Simulation summary

We ran r2SCAN with the gap of HSE06, with independent particles on CaAlGeH [P63mc] and found that its film's extinction coefficient k at 193 nm is 2.17 and its film's refractive index n at 193 nm is 1.24.
When Y6N5 [C2/m] is calculated with r2SCAN, with independent particles, the film's extinction coefficient k at 193 nm is 1.13, the film's refractive index n at 193 nm is 2.30 and the thickness for an optical density of 3 at 193 nm is 92 nm.
When Ca2FeAlPO3 [P4/nmm] is calculated with r2SCAN, with independent particles, the film's extinction coefficient k at 193 nm is 0.80, the film's refractive index n at 193 nm is 2.05 and the thickness for an optical density of 3 at 193 nm is 131 nm.
When Ca2Au3In5 [Cmc21] is calculated with r2SCAN+rVV10, with independent particles, the film's extinction coefficient k at 193 nm is 1.55, the film's refractive index n at 193 nm is 0.83 and the thickness for an optical density of 3 at 193 nm is 74 nm.
When Nb2Ru5SiB2 [P4/mbm] is calculated with r2SCAN, with independent particles, the film's extinction coefficient k at 193 nm is 2.42, the film's refractive index n at 193 nm is 1.85 and the thickness for an optical density of 3 at 193 nm is 44 nm.
When Sc5O5N [C2/m] is calculated with r2SCAN, with independent particles, the film's extinction coefficient k at 193 nm is 0.71 and the film's refractive index n at 193 nm is 2.56.
We ran r2SCAN with the gap of HSE06, with independent particles on LiTiSi2O6 clinopyroxene [C2/c] and found that its film's extinction coefficient k at 193 nm is 0.00 and its film's refractive index n at 193 nm is 1.88.
When Sc3Zn2Al [Cmmm] is calculated with r2SCAN, with independent particles, the film's extinction coefficient k at 193 nm is 2.78 and the film's refractive index n at 193 nm is 1.48.
We ran r2SCAN with the gap of HSE06, with independent particles on Mg2Si5N8 [Cc] and found that its film's extinction coefficient k at 193 nm is 0.16 and its film's refractive index n at 193 nm is 2.46.
When YIrGe [Pnma] is calculated with r2SCAN, with independent particles, the film's extinction coefficient k at 193 nm is 1.99, the film's refractive index n at 193 nm is 2.04 and the thickness for an optical density of 3 at 193 nm is 53 nm.
When ScMg2Zn [F-43m] is calculated with r2SCAN, with independent particles, the film's extinction coefficient k at 193 nm is 2.05, the film's refractive index n at 193 nm is 0.39 and the thickness for an optical density of 3 at 193 nm is 58 nm.
We ran r2SCAN with the gap of HSE06, with independent particles on SrCaSi [Pnma] and found that its film's extinction coefficient k at 193 nm is 1.46 and its film's refractive index n at 193 nm is 1.13.